According to r²SCAN, La2Pd4CuAs3 (space group P-4m2) has a density of states at the Fermi energy of 0.36 per eV per atom. According to r²SCAN, CuRh3Sb4Sr2 (space group P-4m2) has a density of states at the Fermi energy of 0.49 per eV per atom. At the r²SCAN level, CaIn (space group Cmmm) shows a density of states at the Fermi energy of 0.39 per eV per atom. At the r²SCAN level, Fe4Ni8Y (space group I4/mmm) shows a density of states at the Fermi energy of 0.96 per eV per atom. According to r²SCAN, BaRuRhP2 (space group I-4m2) has a density of states at the Fermi energy of 0.32 per eV per atom. At the r²SCAN level, GaThZn3 (space group I4mm) shows a density of states at the Fermi energy of 0.30 per eV per atom. At the r²SCAN level, LaPtAs (space group P63/mmc) shows a density of states at the Fermi energy of 0.20 per eV per atom. According to r²SCAN+rVV10, CuAuSe2 (space group C2/m) has a density of states at the Fermi energy of 0.21 per eV per atom. At the r²SCAN level, AuInMg5 (space group P4/mmm) shows a density of states at the Fermi energy of 0.31 per eV per atom. At the r²SCAN level, Ga2SY4 (space group C2/m) shows a density of states at the Fermi energy of 0.46 per eV per atom. At the r²SCAN+U level, Br9Cs3NaPu2 (space group P-3m1) shows a density of states at the Fermi energy of 0.44 per eV per atom. At the r²SCAN level, NiAlGe (space group P4/nmm) shows a density of states at the Fermi energy of 0.33 per eV per atom. At the r²SCAN level, MnFe2Se4 (space group C2/m) shows a density of states at the Fermi energy of 0.11 per eV per atom. According to r²SCAN, YScIr2Ga4 (space group Amm2) has a density of states at the Fermi energy of 0.58 per eV per atom. According to r²SCAN+rVV10, OsTaTe4 (space group Pmn21) has a density of states at the Fermi energy of 0.36 per eV per atom. At the r²SCAN+rVV10 level, Pb2SnGeS5 (space group Cmc21) shows a density of states at the Fermi energy of 0.039 per eV per atom. According to r²SCAN, Al2Cu2MgPd2Zr (space group P-4m2) has a density of states at the Fermi energy of 0.42 per eV per atom. At the r²SCAN+rVV10 level, InW3Te3 (space group P63/m) shows a density of states at the Fermi energy of 0.063 per eV per atom. At the r²SCAN level, In3Pd (space group Pnma) shows a density of states at the Fermi energy of 0.30 per eV per atom. At the r²SCAN level, Al5IrLaNi (space group Imm2) shows a density of states at the Fermi energy of 0.31 per eV per atom. According to r²SCAN, AuMn4Ti5 (space group P4/mmm) has a density of states at the Fermi energy of 0.69 per eV per atom. According to r²SCAN, CLa8N3O4 (space group R-3m) has a density of states at the Fermi energy of 0.28 per eV per atom. According to r²SCAN, B6NbTi4 (space group Cmmm) has a density of states at the Fermi energy of 0.42 per eV per atom. According to r²SCAN+rVV10, Cr2Se6Tl3U (space group C2/m) has a density of states at the Fermi energy of 0.33 per eV per atom.